a free-standing (111) film of 8 cation layers cut from polar orthorhombic (Pca21) ZrO2, polar axis c, with 4 × (O replaced by 2 F) on each face per 46 Å² cell | LDA on r²SCAN+rVV10 geometries (remark: not checked against measurements; includes the effect of the field from its faces' net charge) | surface excess energy per unit area, averaged over the top and bottom surfaces and referenced to the crystal and free HF and H₂O at 0 K -0.936 J/m² | E_form referenced to monoclinic P21/c bulk and free molecular HF and H₂O at 0 K -127.1 meV per cation | E_sub per substitution of 2 F for one O on the pristine slab, using HF and producing H₂O (negative when energetically favoured) -1.830 eV
low-density non-crystalline InGaZnO₄ (mass density 5.53 g/cm³), O atom (neighbours Ga at 1.91 Å (which has 5 O), Zn at 1.92 Å (4 O), In at 2.13 Å (5 O)), melt-quench model no. 2, without defects, 1 eV smearing, energy calibration from the experimental ZnO peak position | LAK with a full core hole on r²SCAN geometries (remark: not checked against measurements; a learned potential made the glass) | absolute height of the 1st of 4 peaks in the oxygen K-edge absorption spectrum 0.87 Mb | O K-edge XAS peak cross-section (peak 2 of 4) 0.72 Mb | O K-edge absorption cross section at the 3rd of 4 peaks 0.61 Mb | oxygen K-edge X-ray absorption cross section at peak 4 of 4 0.60 Mb
silicon carbodiimide nitride (Si₂CN₄) (Aea2), Asᵢ defect | DD-RSH-CAM | As–C nearest-neighbour bond length for charge -3 1.97 Å
two-step thermal ALD recipe for Ru on Ru(0001) (Ru(CH3)Cp(CO)2 → O₃), doses: 10 Pa for 2 s then 100 Pa for 10 s, with 5 s purges | a mean-field microkinetic model on optB88-vdW//rev-vdW-DF2 (worse than guessing on published processes) (remark: this model missed its lab check; the model has no sink for the precursor's carbon, so any that stays limits growth; no growth of Ru, with solid RuO2 favoured; that may be false, as this functional puts deposition too far uphill) | net number of Ru atoms deposited per unit area per cycle at 100 °C 0.00 atoms/nm² | net number of Ru atoms deposited per unit area per cycle at 200 °C 0.00 atoms/nm²
the gas-phase dissociation SiMe3Et → SiMe3 + C2H5 | CCSD(T)//ωB97X-D3(BJ) (remark: not checked against measurements) | bond dissociation energy D_0 3.78 eV
free-standing (100) slab of monoclinic (P21/c) Hf₀.₅Zr₀.₅O₂ with 6 cation layers, Hf and Zr alternating plane by plane, 1 surface O swapped for 2 F apiece on each side of a cell of area 27 Å² | one-shot HSE06 on r²SCAN+rVV10 orbitals and geometries (remark: not checked against measurements) | surface energy (mean of both faces, relative to the crystal and free HF and H2O at 0 K) 0.36 J/m² | E_form referenced to monoclinic P21/c bulk and free molecular HF and H₂O at 0 K 102.0 meV per cation | E_sub per substitution of 2 F for one O on the pristine slab, using HF and producing H₂O (negative when energetically favoured) -2.330 eV | IE shift vs. bare film (from bulk Ev, avg. of both faces) 1.21 eV
gas-phase reaction AlH2(NMe2) → AlH3 + MeN=CH2 | CCSD(T)//PBE0-D3(BJ) (remark: not checked against measurements; the saddle lies below the separated products) | HTS − H_reactants at 298 K, single step 163.3 kJ mol⁻¹
defect complex of an oxygen vacancy and an added hydrogen atom near the a-Al₂O₃/a-InGa₃Zn₂O₈ heterointerface, 2.0 Å deep in a-Al₂O₃, measured from interface 1 | r²SCAN (remark: one site in one model; shallow levels aren't counted; the passivant doesn't stay bonded at the defect; includes a wider rearrangement of the stack) | thermodynamically stable charge state for all Fermi levels in the gap of amorphous InGa₃Zn₂O₈ 3 e